amorphous Sb38As15Se47; r2SCAN with HSE06's shift (remark: a learned potential made the glass; this method failed a lab check: Tauc gap, between like materials); calculated Tauc gap energy E_T: 1.099 eV
amorphous Ni60Nb40; r²SCAN (remark: a learned potential made the glass; this method failed its lab check); total thermal conductivity at room temperature: 5.99 W m-1 K-1; k_e (T = 300 K): 5.16 W m-1 K-1; vibrational thermal conductivity κ_vib (300 K): 0.84 W m-1 K-1
glassy Si26Ag16S58; r2SCAN+rVV10 (remark: a learned potential made the glass); harmonic c_V at 100 K: 0.278 kJ/(kg K); harmonic c_V at 150 K: 0.364 kJ/(kg K); harmonic c_V at 200 K: 0.423 kJ/(kg K); harmonic c_V at 250 K: 0.464 kJ/(kg K); harmonic c_V at room temperature: 0.492 kJ/(kg K); harmonic c_V at 400 K: 0.525 kJ/(kg K)
amorphous Sb18Ge14Te51Se17; r2SCAN+rVV10 (remark: a learned potential made the glass); ε_∞: 14.3; static dielectric constant: 29.9